Simulation summary

crystal	symmetry	case	functional	result
orthorhombic BTiW	Fmmm, orthorhombic	-	r²SCAN	energy of formation -0.54 eV per atom
rhombohedral perovskite potassium niobate	-	V_K defect	the study of a defect (r2SCAN, against HSE06's band edges)	defect's formation energy in mid-gap, under the growth that favours it 0.68 eV